DFT results

1. Ti2Mo4Si5 [Ibam]: r2SCAN interband ε2 (0.5 eV) 61, interband ε2 (0.75 eV) 51, interband ε2 (1 eV) 33, interband ε2 (1.25 eV) 28, interband ε2 (1.5 eV) 24, interband ε2 (2 eV) 22
2. Mg2Ir2Ge3 [C2/m]: r2SCAN interband ε2 (0.5 eV) 34, interband ε2 (0.75 eV) 28, interband ε2 (1 eV) 21, interband ε2 (1.25 eV) 20, interband ε2 (1.5 eV) 17, interband ε2 (2 eV) 14
3. tetragonal Ag₈Ge [No. 139]: r2SCAN interband ε2 (3 eV) 3.5, interband ε2 (5 eV) 4.1
4. orthorhombic SrLaGa₄ [No. 71]: r2SCAN interband ε2 (0.5 eV) 27, interband ε2 (0.75 eV) 40, interband ε2 (1 eV) 31, interband ε2 (1.25 eV) 26, interband ε2 (1.5 eV) 21, interband ε2 (2 eV) 12
5. W5NiIr6 [Immm]: r2SCAN interband ε2 (0.5 eV) 110, interband ε2 (0.75 eV) 75, interband ε2 (1 eV) 63, interband ε2 (1.25 eV) 51, interband ε2 (1.5 eV) 47, interband ε2 (2 eV) 36
6. orthorhombic K₂TeCl₅ [No. 63]: r2SCAN+rVV10 interband ε2 (0.5 eV) 0.00, interband ε2 (0.75 eV) 0.00, interband ε2 (1 eV) 0.00, interband ε2 (1.25 eV) 0.00, interband ε2 (1.5 eV) 0.01, interband ε2 (2 eV) 0.04
7. monoclinic Ca₄Cu₂Al₃ [No. 12]: r2SCAN interband ε2 (3 eV) 6.8, interband ε2 (5 eV) 4.5
8. orthorhombic Au₄Ga [No. 65]: r2SCAN interband ε2 (0.5 eV) 77, interband ε2 (0.75 eV) 49, interband ε2 (1 eV) 35, interband ε2 (1.25 eV) 32, interband ε2 (1.5 eV) 21, interband ε2 (2 eV) 8.4
9. monoclinic CuPtSe₄ [No. 10]: r2SCAN interband ε2 (3 eV) 15, interband ε2 (5 eV) 5.3
10. orthorhombic VMoB₃ [No. 63]: r2SCAN interband ε2 (3 eV) 13, interband ε2 (5 eV) 9.9
11. tetragonal Pd₂SbO₆ [No. 136]: r2SCAN interband ε2 (0.5 eV) 9.5, interband ε2 (0.75 eV) 20, interband ε2 (1 eV) 20, interband ε2 (1.25 eV) 8.7, interband ε2 (1.5 eV) 4.9, interband ε2 (2 eV) 2.8
12. monoclinic LaIrAuSn₂ [No. 11]: r2SCAN interband ε2 (3 eV) 10, interband ε2 (5 eV) 7.4
13. La6Mg23As [Fm-3m]: r2SCAN interband ε2 (0.5 eV) 68, interband ε2 (0.75 eV) 75, interband ε2 (1 eV) 51, interband ε2 (1.25 eV) 38, interband ε2 (1.5 eV) 33, interband ε2 (2 eV) 18
14. TiCoRhCu [Pmmm]: r2SCAN interband ε2 (3 eV) 20, interband ε2 (5 eV) 7.8
15. orthorhombic Mg₂AgN [No. 63]: r2SCAN interband ε2 (0.5 eV) 3.8, interband ε2 (0.75 eV) 6.9, interband ε2 (1 eV) 15, interband ε2 (1.25 eV) 18, interband ε2 (1.5 eV) 13, interband ε2 (2 eV) 13
16. tetragonal Ba₂Ag₃InSn₄ [No. 115]: r2SCAN interband ε2 (3 eV) 13, interband ε2 (5 eV) 5.3